CsRbCdZn2O4 (space group Cm)
functional: GGA-PBEsol
remark: doubtful: the cell and its end members may not have kept one structure
mixing energy relative to Rb₂CdZn₂O₄ and Cs₂CdZn₂O₄ in the C2/m structure: 3.531 meV per atom